F-terminated α-cristobalite SiO$_{2}$(101) (4.9 F nm⁻²), etch step (*O)2SiF2 + H2O(g) → (*O)SiF2(OH) + *OH (H2O breaking the Si-O back bond; once the site has reacted with 1 HF), supercell cross-section 1.63 nm² by HSE06-D3(BJ)//r2SCAN+rVV10 with a CCSD(T) cluster correction (remark: r2SCAN+rVV10 missed its lab check on barriers; a lower path may exist) -> reaction barrier measured from the adsorbed initial state 1.34 eV, transition-state energy relative to the separated reactants 1.12 eV, E$_{a}$,rev 1.05 eV, effective barrier (largest energy rise from an earlier to a later state along the pathway) 1.34 eV
otherwise H-terminated Si(001)-(2×1) with rebonded SB steps, reaction SiH2Cl2(g) → SiHCl2* + H* (dissociative adsorption) at two neighbouring rebonded atoms at a step's foot (bare Si and bare Si), periodic surface cell, 4.73 nm² by RPBE//r2SCAN+rVV10 (remark: r2SCAN+rVV10 missed its lab check on barriers; a barrierless path may exist) -> activation energy with respect to the adsorbed reactant 0.00 eV, transition-state energy relative to the separated reactants 0.17 eV, E$_{a}$,rev 2.15 eV, overall reaction barrier, maximum energy rise from any state to a subsequent state 0.17 eV